Calculated properties

PBEsol run on Ga3Al3SbP2As3 [Cm] finished: formation energy = -0.3 eV per atom
r2SCAN run on YbRu2Ge2 [I4/mmm], (100) facet, 6.3 Å thick film finished: work function Φ = 4.3 eV
r2SCAN run on TiVCSi [Pmm2], neutral carbon interstitial, 32-atom simulation cell (remark: doubtful: the average over energy may be far from the value at the Fermi level itself, and can even change the other way) finished: density of states within about 0.4 eV of the Fermi energy = 0.539 states/eV per atom
SevenNet-0 (machine-learned potential) run on Ge4SnSiN8 [R3m] finished: transverse sound velocity vt of the polycrystalline aggregate = 4.328 km/s, ΘD (elastic) = 654.9 K